Calculated properties

r²SCAN+rVV10 gives the Ho<sub>3</sub>Er<sub>3</sub>Ta<sub>4</sub>B<sub>20</sub>(4 0 1) surface (Cmmm) a surface energy of 2.98 J/m².
HSEsol predicts that Sr<sub>5</sub>Sc<sub>12</sub>TeSe<sub>24</sub> (P-1) has a formation energy of -1.92 eV per atom.
DFT-HSE06 gives Ba<sub>7</sub>Ir<sub>2</sub>O<sub>12</sub> (R32) a theoretical least direct gap of 1.25 eV.
r²SCAN+U predicts that PbCu3O4 (Pm-3n) has a shear modulus of 41 GPa and a Young's modulus of 112 GPa.
DFT-r2SCAN predicts that N at an interstitial site (N<sub>i</sub>) in Hf<sub>3</sub>PdAl<sub>2</sub> (Fd-3m) has a binding energy of one added N atom of 4.53 eV, a volume that one added N atom takes up of -0.5 Å³ and a change of the cell's net moment with one N atom added of -3.18 μB.
DFT-r2SCAN gives H at an interstitial site (H<sub>i</sub>) in Ni<sub>6</sub>IrCu (Cmmm) a binding energy of one added H atom of -0.09 eV, a volume that one added H atom takes up of 1.8 Å³, a change of the cell's net moment with one H atom added of -1.01 μB and a net moment lost on adding one H atom of 1.01 μB.
r²SCAN+D4 predicts that Si<sub>2</sub>Te<sub>3</sub>I<sub>2</sub> (P-4) has a formation energy of -0.17 eV per atom.
DFT-r2SCAN predicts that Cs4LaH2S2 (P-3m1) has a density of 3.56 g/cm³, an energy above competing phases of 39 meV/atom, a cohesive energy of 2.96 eV/atom and a states at Fermi level of 0.30 per eV per atom.